DFT results

HSE06 on r2SCAN geometries gives a Ga atom (bonded to 5 O; 3.30 Å from the defect) at interstitial H (charge -1; as a hydroxyl; nearest metals Ga at 2.5 Å, Ga at 2.5 Å, Ga at 2.8 Å, Ga at 3.0 Å and Ga at 3.0 Å) in amorphous Ga2O3 (remark: such values missed their lab check; a learned potential made the glass; metals trap two of the electrons, and in HSE06 such forms are almost never as stable as charge +1; includes a lasting rearrangement of the glass) a quadrupole coupling C_Q of ⁷¹Ga of -7.2 MHz.

LAK on r2SCAN geometries gives a Ga atom (with a share of the trapped electrons; neighbours O at 1.82, 1.88 and 1.90 Å; nearest metal Zn at 2.59 Å; 1.62 Å from the defect) at an O vacancy (charge 0; the missing O was bonded to 2 Ga and 1 Zn; nearest metals Zn at 1.3 Å, Ga at 1.6 Å, Ga at 1.7 Å, Ga at 3.5 Å and In at 3.8 Å) in amorphous InGaZnO4 of low density (4.75 g/cm³) (remark: such values missed their lab check; a learned potential made the glass) a quadrupole coupling C_Q of ⁷¹Ga of -11.4 MHz and a field-gradient asymmetry η of 0.58.

r2SCAN meta-GGA predicts that a Ga atom (bonded to 4 O; 2.84 Å from the defect) at interstitial H (charge -1; as a hydroxyl; nearest metals Zn at 2.3 Å, Zn at 2.4 Å, In at 2.5 Å, Ga at 2.6 Å and Ga at 2.8 Å) in amorphous In-Ga-Zn oxide (In:Ga:Zn = 1:1:2) (remark: such values missed their lab check; a learned potential made the glass; it may ionize in a larger cell; metals trap two of the electrons, and in HSE06 such forms are almost never as stable as charge +1) has a quadrupole coupling C_Q of ⁷¹Ga of 15.9 MHz and a field-gradient asymmetry η of 0.65.

r2SCAN meta-GGA gives a Ga atom (bonded to 4 O; 3.67 Å from the defect) at an O vacancy (charge +2; the missing O was bonded to 1 In and 2 Ga; nearest metals Ga at 1.7 Å, Ga at 2.1 Å, In at 2.8 Å, Zn at 3.0 Å and Ga at 3.4 Å) in amorphous In-Ga-Zn oxide (In:Ga:Zn = 1:4:1) (remark: such values missed their lab check; a learned potential made the glass) a quadrupole coupling C_Q of ⁷¹Ga of -11.2 MHz and a field-gradient asymmetry η of 0.88.

HSE06 on r2SCAN geometries gives a Ga atom (neighbours O at 1.86, 1.87 and 1.88 Å; H at 1.55 Å; nearest metal Ga at 2.81 Å; 1.55 Å from the defect) at an O vacancy holding one H (charge +1; as H on metal; the missing O was bonded to 3 Ga; nearest metals Ga at 2.0 Å, Ga at 2.4 Å, Ga at 2.5 Å, Ga at 3.1 Å and Zn at 3.5 Å) in amorphous ternary oxide containing gallium and zinc in a mole ratio of 5 to 1 (remark: such values missed their lab check; a learned potential made the glass; the sign means little, as η is near 1) a quadrupole coupling C_Q of ⁷¹Ga of -28.1 MHz and a field-gradient asymmetry η of 0.94.

HSE06 on r2SCAN geometries gives a Ga atom (with a share of the trapped electrons; neighbours O at 1.90, 1.91 and 1.96 Å; nearest metal Zn at 2.43 Å; 1.75 Å from the defect) at an O vacancy holding one H (charge -1; as H on metal; the missing O was bonded to 2 Ga and 1 Zn; nearest metals Zn at 1.2 Å, Ga at 1.8 Å, Ga at 2.2 Å, Zn at 3.1 Å and Zn at 3.6 Å) in amorphous In-Ga-Zn oxide (In:Ga:Zn = 1:3:2) (remark: such values missed their lab check; a learned potential made the glass; metals trap two of the electrons, and in HSE06 such forms are almost never as stable as charge +1; includes a lasting rearrangement of the glass) a quadrupole coupling C_Q of ⁷¹Ga of -31.2 MHz and a field-gradient asymmetry η of 0.45.

r2SCAN meta-GGA gives a Ga atom (bonded to 5 O; to 6 O without the defect; 4.00 Å from the defect) at an O vacancy holding one H (charge -1; as H on metal; the missing O was bonded to 4 In; nearest metals In at 1.9 Å, In at 2.4 Å, In at 2.7 Å, In at 2.9 Å and In at 3.5 Å) in a-In–Ga–Zn–O with cation ratio In:Ga:Zn = 2:1:1 (remark: such values missed their lab check; a learned potential made the glass; it may ionize in a larger cell; metals trap two of the electrons, and in HSE06 such forms are almost never as stable as charge +1; the sign means little, as η is near 1) a quadrupole coupling C_Q of ⁷¹Ga of -7.2 MHz and a field-gradient asymmetry η of 0.91.

r2SCAN meta-GGA gives a Ga atom (bonded to 4 O; 2.52 Å from the defect) at interstitial H (charge -1; as a hydroxyl; nearest metals Ga at 2.5 Å, In at 2.5 Å, Ga at 2.5 Å, Ga at 2.8 Å and In at 2.9 Å) in amorphous ternary oxide containing indium and gallium in a mole ratio of 1 to 5 (remark: such values missed their lab check; a learned potential made the glass; metals trap two of the electrons, and in HSE06 such forms are almost never as stable as charge +1) a quadrupole coupling C_Q of ⁷¹Ga of 3.8 MHz and a field-gradient asymmetry η of 0.88.